Computed values

According to LDA on r²SCAN+rVV10 geometries, an MFM capacitor at V = 0 (film: Pca21 Hf0.5Zr0.5O2 (111), both electrodes: Ru (0001)) (6 cation planes thick, ordered alloy, hcp Ru strained to fit the film, abrupt single-domain model, polarization counted from cubic fluorite, with 1/2 F added for each outermost cation at its top interface) (remark: not checked against measurements) has a difference between the polarities in the two interfaces' mean electron barrier (polarized up minus down) of 0.08 eV and an energy difference between the polarities (polarized up minus down) of -0.44 J/m².